Computed values

Compound  Symmetry  System  expt.  Functional  Remark  Result
huanzalaite (magnesium tungstate)  -  (001) plane strained biaxially by -0.5%  -  hybrid DFT (HSE06)  -  distance from W to its farthest first-shell neighbor 2.120 Å; relative change in the (001) interplanar spacing 0.341 %
cubic VCo  Pm3̄m  -0.5% uniaxial strain parallel to [110]  -  DFT-PBEsol  -  net spin moment 0.9 μB per atom
tetragonal Al₃Cu₇Ru₂  I4̄m2  (001) plane strained biaxially by +1%  -  DFT (r2SCAN)  -  relative change in the (001) interplanar spacing -1.688 %
tetragonal PdZrSc₂  P4/mmm  (001) plane strained biaxially by -1%  -  DFT-PBEsol  doubtful: the average over energy may be far from the value at the Fermi level itself, and can even change the other way  DOS near EF (about ±0.2 eV) 1.125 states/eV per atom
monoclinic In₂AlCu₃Co₆  C2/m  -  -  hybrid DFT (HSE06)  doubtful: it includes the strain energy of another functional's geometry  heat of formation 0.0 eV/atom
monoclinic NiCa₂I  P2₁/m  -  -  DFT-PBEsol  -  crystal density 4.093 g/cm3; mean NN distance 2.857 Å; unit-cell parameter a 6.070 Å; unit-cell edge length b 4.056 Å; cell length c 8.914 Å; conventional unit-cell parameter β 100.7 °
tetragonal VTa₂O₆  P4₂/mnm  -  a = 4.758, c = 9.159 Å (trirutile)  DFT (r2SCAN)  not the ground state  unit-cell parameter a 4.779 Å; cell length c 9.125 Å; crystal density 8.108 g/cm3; mean NN distance 1.999 Å; minimum first-shell distance around O 1.980 Å; distance from O to its farthest first-shell neighbor 2.108 Å
ZrS2I2  P-1  -  -  rev-vdW-DF2  -  heat of formation -1.2 eV/atom
alpha-silver gallium oxide  R3̄m  uniaxial [0001] strain of +1.6%, laterally clamped  -  WC  -  electron effective mass 0.29 m_0
tetragonal CuNi₇N₂  P4/mmm  -  -  hybrid DFT (HSE06)  -  net spin moment 0.4 μB per atom
monoclinic Pt₂VMoTe₈  P2  -  -  r2SCAN+rVV10  doubtful  DOS near EF (about ±0.4 eV) 0.332 states/eV per atom; spin polarization P close to the Fermi level -6.21 %; maximum atom-resolved spin moment 1.759 Bohr magnetons
hexagonal ZrW₃S₈  P6̄m2  -  -  rSCAN  doubtful: it includes the strain energy of another functional's geometry  heat of formation -1.0 eV/atom